DFT results

formula	space group	case	measured	theory	remark	result
Co7Hf4Ge6	Im-3m	-	-	DFT (PBE)	-	volume 14 Å³/atom
Rb2SiF6	Fm-3m	-	-	PBEsol+D3	doubtful	hole eff. mass (directional harmonic avg.) 7.090 m₀
SnZnCu2Se4	I-42m	uniaxial strain ∥ [100]: +1.6%	-	PET-MAD-S 1.6+D3(BJ) (machine-learned potential)	-	energy relative to the unstrained structure 0.749 meV/atom; applied uniaxial stress (σ > 0 for tension) 0.657 GPa
MnLiP2	P2_1/c	-	-	DFT (PBE)	-	a-axis lattice constant 6.083 angstrom; lattice constant b 4.073 angstrom; lattice constant c 9.811 angstrom; interaxial angle β in the conventional cell 118.1 degrees
In4S5Se	C2	uniaxial strain ∥ [100]: +1%	-	r2SCAN meta-GGA	-	volume 23 Å³/atom
GaInSe2	P6_3mc	-	-	PET-OMAD-S+D3(BJ) (machine-learned potential)	-	G_H 16.23 GPa; isotropic Young's modulus in the Voigt–Reuss–Hill (VRH) scheme 42.20 GPa; elastic stiffness constant C11 75.76 GPa; elastic stiffness constant C12 26.92 GPa; elastic stiffness constant C13 15.13 GPa; elastic stiffness constant C33 57.16 GPa
VLi2Se2	P-4m2	P-4m2 ordered phase, 33% dissimilar pairs	-	DFT (PBEsol)	-	magnetization M 0.6 Bohr magnetons per atom
PdAu	P6_3/mmc	-	-	vdW-DF	doubtful: it includes the strain energy of another functional's geometry	E_form 0.4 eV per atom
Co2Si	I4/mmm	using the Pt2Si cell parameters	-	DFT (PBE)	-	magnetization M 0.5 Bohr magnetons per atom
Na3CrCo2O6	C2/m	-	-	r2SCAN meta-GGA	-	magnetization M 0.2 Bohr magnetons per atom
Ru3Ir	Imm2	-	-	DFT (PBEsol)	-	calculated electronic band gap 0.0 eV
Zn2MgS3	Pmn2_1	-	-	DFT-LDA	-	hole eff. mass (directional harmonic avg.) 0.469 m₀
WTa	Cmmm	-	-	PET-OMAD-S (machine-learned potential)	without LO-TO splitting	maximum zone-center phonon frequency (no LO-TO splitting) 193 cm-1
Pb2Cs2Cl3Br3	Cm	(100) plane strained biaxially by -1.6%	-	DFT-LDA	-	m_e* 0.26 m₀
V3Ta3N4	P4mm	-	-	PET-OMat-S (machine-learned potential)	-	G_H 94.59 GPa; isotropic Young's modulus in the Voigt–Reuss–Hill (VRH) scheme 256.1 GPa; elastic stiffness constant C11 475.6 GPa; elastic stiffness constant C12 255.9 GPa; elastic stiffness constant C13 173.9 GPa; elastic stiffness constant C33 477.9 GPa
Ga3PAs2	P3m1	-	-	PBE+D4	-	calculated electronic band gap 0.7 eV
GaIn2BiO6	R3	-	-	vdW-DF	without LO-TO splitting	maximum zone-center phonon frequency (no LO-TO splitting) 565 cm-1
FeSc3Y3Sb2	Amm2	uniaxial strain ∥ [010]: +2%	-	r2SCAN meta-GGA	-	average DOS within approximately ±0.2 eV of the Fermi level 0.962 states/eV per atom; energy relative to the unstrained structure 2.410 meV/atom; applied uniaxial stress (σ > 0 for tension) 1.548 GPa
trigonal Te	P3_121	uniaxial strain ∥ [11-20]: +1.5%	-	r²SCAN+D3(BJ)	-	energy relative to the unstrained structure 0.361 meV/atom; applied uniaxial stress (σ > 0 for tension) 0.248 GPa
ZrHfSi2O8	I-4m2	-	-	r2SCAN meta-GGA	-	hole eff. mass (directional harmonic avg.) 2.362 m₀
PdSe	Fm-3m	-	PdSe (B34, P42/m): band gap 0.2 eV (polycrystal, thermal gap, n-type)	optB86b-vdW	-	calculated electronic band gap 0.0 eV
MgZnTe2	P3m1	+1.2% biaxial strain in the (0001) plane	-	DFT (PBEsol)	-	relative change in the (0001) interplanar spacing -0.835 %
Sn6Cu5Co	R-3	(0001) plane strained biaxially by +1.5%	-	SevenNet-l3i5 (machine-learned potential)	-	energy relative to the unstrained structure 3.048 meV/atom; mean in-plane normal stress in the tension-positive convention 1.736 GPa
NiPtCoFe	Pmmm	(001) plane strained biaxially by +0.75%	-	DFT (PBE)	-	volume 13 Å³/atom
RuScP	P-62m	(0001) plane strained biaxially by +2%	-	DFT (PBE)	-	a-axis lattice constant 6.692 angstrom; lattice constant c 3.583 angstrom; theoretical density 6.346 g/cm3; mean nearest-neighbour distance 2.551 angstrom; shortest P nearest-neighbour distance 2.414 angstrom; first-shell P bond distance (max.) 2.732 angstrom
SnGe2Se2Te	P-3m1	-	-	SevenNet-l3i5 (machine-learned potential)	without LO-TO splitting	maximum zone-center phonon frequency (no LO-TO splitting) 180 cm-1
FeBiO3	P4mm	at a pressure of 3 GPa	-	rev-vdW-DF2	-	calculated electronic band gap 0.3 eV
NbScAs2	P-6m2	-	-	DFT (PBEsol)	-	bulk modulus 124 GPa
SnTaBa2O6	P4/mmm	-	-	MACE-MPA-0 (machine-learned potential)	-	volume 15 Å³/atom
2H-TaS2	P6_3/mmc	-	density 6.86 g/cm³ (hexagonal), a = 3.314 Å (hexagonal)	PBE+D3(BJ)	-	theoretical density 7.167 g/cm3; mean nearest-neighbour distance 2.467 angstrom; a-axis lattice constant 3.301 angstrom; lattice constant c 12.04 angstrom; average distance from the S site to its 3 nearest neighbors 2.467 angstrom
ZrHf2GeO8	P2/m	(001) plane strained biaxially by -1%	-	r2SCAN meta-GGA	-	calculated electronic band gap 3.3 eV
ZnGaScO4	R3m	-	-	DFT (PBE)	-	theoretical density 4.946 g/cm3; mean nearest-neighbour distance 1.990 angstrom; a-axis lattice constant 3.312 angstrom; lattice constant c 25.87 angstrom; average distance from the Sc site to its 6 nearest neighbors 2.161 angstrom